Calculated properties

Formula & Symmetry & Case & Functional & Remark & Result \\
\hline
SF$_6$ on O-precovered W(110) (half monolayer, threefold hollows, 2×1 periodicity) & - & 0.88 intact molecules per nm² & r²SCAN+rVV10 & at best metastable, as a reacted form is lower in r2SCAN+rVV10 & adsorption-induced deformation energy of the surface 0.00 eV; distortion energy of the adsorbate, E$_{dist}$,ads 0.00 eV; interaction term of the adsorption energy, with adsorbate and surface in their deformed geometries -0.32 eV; nonlocal dispersion contribution to the adsorption energy -0.26 eV \\
ligand-exchange intermediate for MoO$_2$F$_2$(g) + AlH$_3$(g) → MoH(O)$_2$F(g) + AlH$_2$F(g) & - & singlet state, after bond formation but before bond cleavage & ωB97X-D3(BJ) & - & Mo-F bond length (bond that breaks during the reaction) 2.13 Å; Mayer bond order for the molybdenum–fluorine bond that undergoes cleavage in the reaction 0.29; Al-H bond length (bond that breaks during the reaction) 1.76 Å; Mayer bond order for the aluminum–hydrogen bond that undergoes cleavage in the reaction 0.37; r(Mo–H) for the bond made in the reaction 1.83 Å; Mo-H MBO (bond formed on reaction) 0.55 \\
monolayer PtSe2 on a polar monolayer of α-In2Se3-type Ga2S3 & - & 1×1 on 1×1 cells, the polar layer strained to fit, the polar layer's dipole away from PtSe2, which lies on its sixfold side & r²SCAN+rVV10 & not checked against measurements & E$_b$ 17.85 meV/Å^2; vertical separation between the closest atomic planes of neighboring layers 3.010 Å; step in the planar-averaged electrostatic potential, upper vacuum minus lower -1.533 V; electron transfer to PtSe$_2$ from the polar layer 0.66 ×10¹² cm⁻² \\
H-terminated Si(100)-(2×1), one H per dimer atom & - & etch step (*Si)2(*SiH)GeF + HF(g) + H2O(g) → (*Si)(*SiH)GeF2 + *SiH + H2O(g) (HF breaking the Ge-Si back bond, with H2O as the proton's relay; Ge in place of the reacting Si atom), 1.18 nm² supercell & RPBE//r²SCAN+rVV10 & r2SCAN+rVV10 missed its lab check on barriers & intrinsic activation energy (relative to the adsorbed reactant) 2.05 eV; E$_{TS}$ relative to the separated reactants 1.67 eV; reverse barrier from the adsorbed products 1.27 eV \\
the gas-phase reaction GeH3(vinyl) → GeH2 + C2H4 & - & - & ωB97M-V//PBE0-D3(BJ) & not checked against measurements & enthalpy of reaction at 298 K 129.8 kJ mol⁻¹; ΔG (298 K, 1 bar) 88 kJ mol⁻¹; ΔG (500 K, 1 bar) 60 kJ mol⁻¹; ΔG (700 K, 1 bar) 33 kJ mol⁻¹ \\
gas-phase dissociation LaCl2(OMe)⁻ → LaCl2 + OCH3⁻ & - & - & ωB97M-V//ωB97X-D3(BJ) & not checked against measurements & energy of dissociation at 0 K 4.49 eV \\
cobalt silicide (CoSi$_2$) & Fm$\bar{3}$m & isolated 0.61 nm thick (111) slab, conduction along [10$\bar{1}$] at 300 K, slab of 6 atomic layers cleaved to leave Si 0.77 Å above the underlying Co plane on each face, ordered array of 8.2 F adatoms per nm² on the upper face & r2SCAN & not checked against measurements & ballistic Landauer conductance per unit width at μ − E$_F$ = -0.2 eV 5.81 G₀/nm; ballistic Landauer conductance per unit width at μ − E$_F$ = -0.1 eV 5.11 G₀/nm; ballistic Landauer conductance per unit width at μ − E$_F$ = +0.1 eV 4.30 G₀/nm; ballistic Landauer conductance per unit width at μ − E$_F$ = +0.2 eV 4.75 G₀/nm \\
a-InGaZnO (In:Ga:Zn = 1:2:1) & - & O atom (bonded to 1 In and 2 Ga at 1.85 to 2.23 Å) (the higher in coupling of 2 such), non-defective cell, melt-quench realization 1 & LAK on r²SCAN geometries & such values missed their lab check; a learned potential made the glass & ¹⁷O quadrupole coupling constant (C_Q) 4.49 MHz \\
YPd & Cmcm & r2SCAN structure, axes a < c < b & r²SCAN with spin–orbit coupling & - & ballistic-limit conductance per cross-sectional area, current crossing the (111) plane 0.663 ×10¹⁵ S/m² \\
β-Si3N4 & P63/m & N on Si's site, net spin 1 μB at charge -2 and 0 μB at charge -3 & HSE06 & the carrier changes its orbital on the way; such barriers missed their lab check, and real ones can be far lower & classical electron capture barrier at charge -2 from the configuration coordinate diagram 0.01 eV; activation barrier for capture of an electron at charge -2, Marcus model 0.00 eV; ΔE$_b$ for h⁺ capture (Marcus), initial charge state -3 0.55 eV \\
gas-phase dissociative electron attachment e⁻ + CuCl(vtms) → Cu(vtms)⁻ (as loosely held pieces) + Cl & - & vtms: vinyltrimethylsilane & r²SCAN-D4//ωB97X-D3(BJ) & not checked against measurements & 0 K thermochemical threshold energy 4.46 eV \\
free pair of neutral silver and antimony atoms & - & lowest-energy electronic solution found & scalar-relativistic r²SCAN & - & ε$_{HOMO}$(R = 2.4 Å) -5.32 eV \\